Simulation summary

In1 S6 Tb3 in Pnnm
functional: DFT (r2SCAN)
remark: 4f levels left out
hydrostatic pressure coefficient of the energy gap: -28.6 meV/GPa
computed derivative of the band gap with respect to ln V: 2.48 eV
computed direct band gap deformation potential ∂E_g,dir/∂ln V: 2.48 eV
bulk modulus B: 86.6 GPa

Ir1 Nb5 Ta2 in I4/mmm
functional: DFT (r2SCAN)
bare intraband plasma frequency ħω_p: 6.08 eV
lowest bare plasma energy over all polarisations: 4.98 eV
lowest plasmon energy: 13.93 eV
plasmonic figure of merit −ε′/ε″ at 633 nm: 0.24
solar absorptance α_s (opaque): 33 %
T_lum (film thickness 10 nm): 16 %